Calculated properties

Within MS2, tantalum nickel arsenide (TaNiAs) (No. 189) is found to have an average DOS within approximately ±0.2 eV of the Fermi level of 0.516 states/eV per atom.